Zn4S3Se [Pm] (uniaxial strain ε = +1.5% along [001]) was studied in DFT-PBEsol, where its hole conductivity effective mass (directional harmonic mean) equals 0.375 m_e, its E(ε) − E(0) equals 1.155 meV/atom and its σ (uniaxial, tension positive) equals 1.347 GPa.
Within LDA+U, rhodochrosite (MnCO3) [R-3c] (-1.5% biaxial strain in the (10-10) plane) (remark: doubtful) is found to have a hole conductivity effective mass (directional harmonic mean) of 2.207 m_e.
Ga3PAs2 [Cc] (+1.5% biaxial strain parallel to (010)) was studied in DFT (r2SCAN), where its hole conductivity effective mass (directional harmonic mean) equals 0.154 m_e, its E(ε) − E(0) equals 4.977 meV/atom and its average in-plane normal stress (+ tensile, − compressive) equals 2.492 GPa.
rhombohedral perovskite potassium niobate (-0.8% biaxial strain parallel to (0001)) was studied in DFT-PBE (remark: doubtful), where its hole conductivity effective mass (directional harmonic mean) equals 1.784 m_e.
Cs2PtC2 [P-3m1] was studied in DFT (LDA), where its hole conductivity effective mass (directional harmonic mean) equals 0.351 m_e.
Within DFT-PBE, a sheet of In2GaSb3Se9 is found to have a hole conductivity effective mass (directional harmonic mean) of 0.389 m_e.
Within DFT (r2SCAN), KLaSn2O6 (potassium lanthanum tin oxide) [I-42m] (remark: doubtful) is found to have a hole conductivity effective mass (directional harmonic mean) of 1.485 m_e.
MgZnO2 (magnesium zinc oxide) [P-4m2] (-0.8% biaxial strain parallel to (110)) was studied in PBE+D3(BJ), where its hole conductivity effective mass (directional harmonic mean) equals 0.804 m_e, its E(ε) − E(0) equals 0.550 meV/atom and its average in-plane normal stress (+ tensile, − compressive) equals -0.835 GPa.
YLaSi2O7 [C2] (on the lattice of YLuSi2O7) was studied in DFT-PBEsol, where its hole conductivity effective mass (directional harmonic mean) equals 1.345 m_e.
A freestanding sheet of GeSnS2Se2 (uniaxial strain of +2.4% parallel to the shortest primitive vector, no Poisson relaxation) was studied in DFT-PBEsol, where its hole conductivity effective mass (directional harmonic mean) equals 0.458 m_e, its E(ε) − E(0) equals 4.474 meV/atom and its uniaxial stress as force per unit width (positive for tension) equals 1.631 N/m.
Within DFT (LDA), Al2Ga2P3As [Pm] (uniaxial strain ε = +0.8% along [100]) is found to have a hole conductivity effective mass (directional harmonic mean) of 0.291 m_e, an E(ε) − E(0) of 0.663 meV/atom and a σ (uniaxial, tension positive) of 1.295 GPa.
lead chloride (PbCl2) [P42/mnm] was studied in WC, where its hole conductivity effective mass (directional harmonic mean) equals 1.129 m_e.